- amorphous In-Ga-Zn oxide (In:Ga:Zn = 2:1:3), O atom (bonded to 1 In and 3 Zn; 2.86 Å from the defect) at an O vacancy (charge +2; the missing O was bonded to 1 In, 1 Ga and 2 Zn; nearest metals Zn at 2.1 Å, Zn at 2.3 Å, In at 2.4 Å, Ga at 2.4 Å and Zn at 3.3 Å): LAK on r2SCAN geometries (remark: such values missed their lab check; a learned potential made the glass) ¹⁷O C_Q 2.22 MHz
- hydroxylated monoclinic ZrO2(-111), with 4.5 bridging OH per nm², C atom (bonded to 3 H and C; one of 4 alike) of intact adsorbed Si(OEt)4, coverage 0.75 per nm²: PBEsol ΔSCF on r2SCAN+rVV10 geometries (remark: its lab check passed, but had no case like this; a bond of the surface opens) EB(C 1s) (adsorbate-free surface E_vac = 0, calibrated to one experimental line) 289.93 eV
- gaseous ZnCl(NC4H8), name: chloro(pyrrolidino)zinc: binary-encounter-Bethe (BEB) theory on Hartree-Fock orbitals with an ωB97M-V threshold (remark: this method missed its lab check) σ_max (total electron-impact ionization) 17.6 Å²
- rutile TiO2 (space group P42/mnm), Mo on Ti's site, charge +1, spin 1/2, about Cs symmetry, nucleus: O with 1 Mo at 1.96 Å and 2 Ti at 1.97 to 2.01 Å, 1.96 Å from the atom with the most spin, mean of 2 alike: hybrid DFT (HSE06) (remark: its structure isn't quite that of the measured centre) isotropic ¹⁷O HFCC 1.75 MHz, ¹⁷O anisotropic hfi parameter (A∥ − a)/2 -7.29 MHz, ¹⁷O quadrupole coupling constant -1.73 MHz, η_EFG 0.67, net spin within the atom's Voronoi cell 0.042 electrons, integrated p spin density inside the atomic PAW sphere 0.016 electrons
- C2H4NO2⁻ binding to [Pb(C2H4NO2)(H2O)3]⁺ in water to give [Pb(C2H4NO2)2] with release of 3 H2O, ligand, in any protonation state: glycinate: r2SCAN-D4/SMD//B3LYP-D4 with no outer waters (remark: the same calculation in ωB97M-V/SMD missed its lab check; the method's mean absolute error on like measurements is 10.1 log units) log K for binding at 25 °C 10.1
- adsorbate-free β-Si3N4(0001), etch step *NH2 + *NH → *N + NH3(g) (NH3 forming from NH2 and a neighbouring NH; once the site has reacted with 3 HBr), 1.50 nm² supercell: RPBE//r2SCAN+rVV10 (remark: not checked against measurements; the initial surface may have a lower form; the surface is metastable, as it has a lower form) activation barrier 1.09 eV, energy barrier for the back reaction from the adsorbed product complex 1.35 eV, overall activation barrier including desorption (largest uphill energy difference from any state to a later one) 1.09 eV
- gallium nitride GaN, Os_{Ga}, charge +2, spin 1/2, about Cs symmetry, nucleus: Ga with 4 N at 1.92 to 2.01 Å, 3.19 Å from the atom with the most spin: hybrid DFT (HSE06) (remark: the isotropic part lacks core polarization) ⁶⁹Ga A-tensor eigenvalue of least magnitude -6.94 MHz, gallium-69 hyperfine parameter along the principal axis of second-strongest coupling -7.60 MHz, ⁶⁹Ga principal hyperfine coupling constant (largest in magnitude) -8.53 MHz
- TaN (space group P-6m2), Cd migration by the interstitial mechanism: DFT (r2SCAN) Bader charge of Cd in the lowest-energy configuration 0.30 e, magnetic moment of the cadmium atom in the minimum-energy configuration 0 μ_B, ground-state relaxation volume 30.1 Å³, minimum Cd-N distance in the ground state 2.14 Å, minimum Cd-Ta distance in the ground state 2.27 Å
- In2O3(111) (bixbyite, clean surface), surface In atom (bonded to 6 O; 1.0 Å below the adsorbate-free surface's top heavy atom) beside reacted WF6 (split into F5W (on In and O) and F (on In)), surface coverage 0.56 nm⁻²: r2SCAN+rVV10 (remark: other products may be lower) minimum bond distance r_min(In–O) 2.09 Å, longest In–O bond 2.31 Å
- orthorhombic (Pca2_1) HfO2(001) ferroelectric capacitor with Ti-terminated TiN(111) electrodes at zero bias, 8 cation planes thick, rock-salt TiN strained to fit the film, abrupt single-domain model, polarization counted from cubic fluorite, with 1/2 O removed and 1/2 N added for each outermost cation at its top interface, polarized away from the top interface, planes counted from the interface that the polarization points away from: r2SCAN+rVV10 (remark: not checked against measurements) average atoms-in-molecules (AIM) charge per cation in cation layer 1 2.28 e, average atoms-in-molecules (AIM) charge per cation in cation layer 2 2.65 e, average atoms-in-molecules (AIM) charge per cation in cation layer 3 2.66 e, average atoms-in-molecules (AIM) charge per cation in cation layer 4 2.66 e, average atoms-in-molecules (AIM) charge per cation in cation layer 5 2.66 e, average atoms-in-molecules (AIM) charge per cation in cation layer 6 2.66 e
- HCOOH(a) → HCO(a) + OH(a) on Mo(321) precovered with 2.7 × 10¹⁴ CH2CHCH2/cm², 1.11 nm² surface supercell: rev-vdW-DF2 (remark: this method missed its lab check on clean surfaces' barriers) reaction barrier measured from the adsorbed reactant 0.27 eV, ETS − E(separately adsorbed products) 1.81 eV, ΔETS relative to the clean surface (gas-phase reference for both) 0.17 eV
- SiCl2I/Ti5Si3(0001) with mixed Si/Ti termination: r2SCAN+rVV10//rev-vdW-DF2 (remark: the same calculation in rev-vdW-DF2 missed its lab check; run without spin, with rev-vdW-DF2's change with spin added; the program warned about an electronic state) formation energy referenced to gas-phase HCl, SiH4, HI and H2 -5.41 eV
- hafnium oxide HfO2 (space group #29), N_{O}-H_{i}, charge +2, at a 3-fold site of O, C1 symmetry, local vibrational mode: the 3rd highest of 4, a bend or wag of H across its bond to N: RPBE at r2SCAN's lattice harmonic vibrational frequency 888 cm-1
- amorphous In-Ga oxide (In:Ga = 1:2), Ga atom (bonded to 5 O at 1.90 to 2.18 Å) (the higher in coupling of 2 such), defect-free, quenched sample 4: r2SCAN with semicore states (remark: such values missed their lab check; a learned potential made the glass) quadrupole interaction constant C_Q of the ⁷¹Ga nucleus -11.6 MHz
- the reaction Rh(Cp)* → Rh(cyclo[CCHCHCHCH])* + H* on Rh(100): rev-vdW-DF2 (remark: this method puts whole depositions too far uphill; an adsorbate's ring lies on the surface, and has nearly left its metal) reaction energy with each species adsorbed separately -0.11 eV
- borosilicate glass with four B to 15 Si (modelled as Si30B8O72), one N2 molecule, at one cell's lowest site, centred 3.4 Å from the nearest atom of the undisturbed glass, closest contact N to O 3.21 Å: rev-vdW-DF2 on r2SCAN+rVV10 geometries (remark: not checked against measurements; the glass is a bond-switching model) solution energy (relative to the free gas, negative if bound) -0.29 eV
- CCF* dissociation into CF* and C* on Ir(100): optB88-vdW//rev-vdW-DF2 (remark: the same calculation in rev-vdW-DF2 missed its lab check) reaction barrier measured from the adsorbed reactant 1.05 eV
- adsorbed SiH3N(CH3)2 on Si-terminated NbSi2(10-12) carrying 16.3 pre-adsorbed F per nm², 1.53 nm² surface supercell: rev-vdW-DF2 (remark: the surface itself rearranges; it may split as it lands; the layer has a lower arrangement that the search missed; may include a further rebuilding of the surface) adsorbate net charge from Bader charge analysis 0.31 e, adsorption-induced work function change -0.78 eV, maximum harmonic vibrational wavenumber of the adsorbate 3030 cm-1
- θ-Al2O3 (space group C2/m), Hf on Al's site next to N on O's site, charge -1, spin 1/2, on the Al site with 6 O at a mean 1.93 Å and the O site with 4 Al at a mean 1.93 Å, about Cs symmetry, nucleus: O with 3 Al at 1.78 to 1.83 Å, 3.2 Å from the atom with the most spin: PBEsol on HSE06 geometries isotropic ¹⁷O HFCC -109 MHz, ¹⁷O anisotropic hfi parameter (A∥ − a)/2 -8.78 MHz, ¹⁷O quadrupole coupling constant 3.13 MHz, net spin within the atom's Voronoi cell 0.077 electrons
- lead-doped 3C-SiC (F-43m) with [Pb_Si] = 7.6×10²⁰ cm⁻³ (1.56% of that sublattice), periodic charge-neutral doping, pristine r2SCAN lattice constants, SOC not included: LAK on r2SCAN geometries (remark: the same calculation in HSE06 missed its lab check) calculated doping-induced change in the separation of the host-like conduction and valence band edges -0.033 eV
- 4H-SiC (space group #186), Mg_{Si}-Sc_{Si}, 4H polytype, charge -1, spin 1, on the hexagonal site of Si and the quasi-cubic site of Si, about C1 symmetry, nucleus: Si with 4 C at 1.85 to 1.89 Å, 3.44 Å from the atom with the most spin: r2SCAN on HSE06 geometries (remark: the ground state is unsure) net spin within the atom's Voronoi cell 0.001 electrons
- SiCN etching in water (cluster Si(CH3)(NH2)2-NHSiH3, Si-N bond broken by 2 HF), with 3 extra water molecules treated explicitly, 1 mol L⁻¹ preassembled etchant, via an associative pathway: B3LYP-D4/C-PCM (remark: this method missed its lab check; probably overstates the barrier, as another protonated group would leave first; ωB97M-V's Si-N barriers are far below those from measured etch rates) Gibbs free energy at 25 °C of the upper point relative to the lower point (points taken from the ωB97M-V barrier) 36.8 kJ/mol
- non-crystalline Ga-Zn oxide of metal composition Ga:Zn = 1:5, O atom (bonded to 1 Ga and 2 Zn; 3.47 Å from the defect) at an O vacancy (charge +2; the missing O was bonded to 4 Zn; nearest metals Zn at 2.1 Å, Zn at 2.6 Å, Zn at 2.7 Å, Zn at 2.8 Å and Zn at 3.4 Å): LAK on r2SCAN geometries (remark: such values missed their lab check; a learned potential made the glass) ¹⁷O C_Q 4.76 MHz
- a-CaMgSi2O6, reaction Ca-O + HF → Ca-F + H-O of one molecule with one Ca-O bond, for cleavage of one typical Ca–O bond of length 2.43 Å, Ca center bound to 7 O, departing O bound to 1 Si and 3 Ca, angles at O of 105°, 110° and 117° to the bond: PBE0-D3(BJ) on r2SCAN+rVV10 geometries (remark: the same calculation in r2SCAN+rVV10 missed its lab check on reaction energies; a learned potential made the glass; other bonds change too; the search is unsure in glasses with a metal) reaction energy relative to the gas-phase molecule and the pristine glass (negative = exothermic) -0.10 eV